First-principles data

Formula; Space group; Method; Heat of formation [eV atom⁻¹]
Cr16SiB15; Amm2; GGA-PBEsol; -0.5
Cd1 Si1 Te3; I-42d; r²SCAN+rVV10; -0.2
As3 Co1 Mn2; P6_3/mmc; r²SCAN; -0.4
Cu2 La4 O8 S1 Se2; Ccce; r²SCAN; -2.6
Ga1 O3 V1; P-1; r²SCAN+U; -2.4
F1 Na3 Po1; Pm-3m; r²SCAN+rVV10; -1.8
Li2 Mo3 N10 Si2 Ta2; R3m; GGA-PBEsol; -0.9
Ba3 Cd1 Mg1 Sb2 Te2; R3m; r²SCAN+rVV10; -1.4
Mg3 Ni4 O24 Sc1 Ti8; R3; r²SCAN; -2.9
Hf3 O32 Pt1 Ti12; C2; HSE; -3.1
Bi1 Fe1 O4; I4_1md; r²SCAN+U+rVV10; -1.3
Cr3 O6 Ru1; C2; r²SCAN; -2.1